Formula  System  Method  Remark  Core-level C 1s binding-energy shift (relative to C bonded to 3 H and C in gaseous Ga(NEt2)3) [eV]
silanol-terminated SiO₂ (α-cristobalite, (101) face) with 4.9 single ≡Si–OH sites per nm²  C atom (in C12H31GaN3; bonded to 3 H and C; C-C 1.53 Å; one of 5 alike) of reacted Ga(NEt2)3 (turned into C12H31GaN3 (with H from the slab, on O)), adsorbed at a surface density of 0.61 × 10¹⁴ per cm²  PBEsol ΔSCF on r2SCAN+rVV10 geometries  not checked against measurements; other products may be lower  0.22